r²SCAN molecular dynamics predicts that one impact of a neutral 25 eV F atom on bare Si(100) p(2x2) slab with tilted dimers (arriving at 90° to the surface plane, directed at a point 0.1 Å from the highest silicon atom, line of approach 0.10 Å from top Si and 1.82 Å from Si 1.4 Å down from the top, target at 0 K) (remark: not checked against measurements; the pseudopotentials make the closest collision's repulsion too low; the slab is thin for this impact; an atom too slow to escape was removed all the same; not converged with the k-mesh; one trajectory, not a mean) has a number of the slab's bonds left broken (between the atoms that remain, after relaxing) of 6 and a number of new bonds in the slab (between the atoms that remain, after relaxing) of 13.